First-principles data

- CdCu4O5 (space group I-4m2): r2SCAN meta-GGA formation energy per atom -0.65 eV per atom
- hafnium zirconium titanium nitride (Hf2Zr3TiN6) (space group Cm): PET-MAD-S 1.6 (machine-learned potential) formation energy per atom -1.94 eV per atom
- niobium tungsten selenide (NbWSe4), ultrathin sheet: DFT (PBEsol) formation energy per atom -0.71 eV per atom
- corundum-type In2O3: r2SCAN meta-GGA (remark: doubtful: it includes the strain energy of another functional's geometry) formation energy per atom -1.85 eV per atom; vs measured: formation enthalpy -925.92 kJ/mol (α, 298 K)